DFT results

BaYPt4 (space group F-43m) | HSE12 | calculated band gap: 0.0 eV
Ni4Cd3Al (space group I4/mmm, No. 139) | r2SCAN meta-GGA | density: 8.897 g/cm³ | mean distance to the nearest neighbour: 2.595 Å | lattice constant a: 4.185 Å | lattice constant c: 12.77 Å | mean distance from the Ni site to its 13 nearest neighbours: 2.758 Å
Ag3CuSe2 (space group R-3m) | vdW-DF3-opt1 (remark: doubtful: it includes the strain energy of another functional's geometry) | energy relative to the R32 structure: 154.3 meV/atom
Mn5Pt (space group Pmmm, No. 47) | RPA@r2SCAN | energy of formation: 0.0 eV/atom
RuCuF6 (space group P-31c, No. 163), on the lattice of RuAgF6 | r2SCANh | calculated band gap: 0.3 eV
Li4Sn2S5O (space group Cm) | HSE06 hybrid DFT | density: 3.069 g/cm³ | mean distance to the nearest neighbour: 2.256 Å | lattice constant a: 6.593 Å | lattice constant b: 11.78 Å | lattice constant c: 6.591 Å | β of the conventional cell: 111.0 °
C8H7NO2 (space group P2_1, No. 4) | PBE0+SOC | calculated band gap: 4.1 eV
Ag9InSn2 (space group P-6m2, No. 187) | AM05 | density of states within about 0.4 eV of the Fermi level: 0.299 states/eV per atom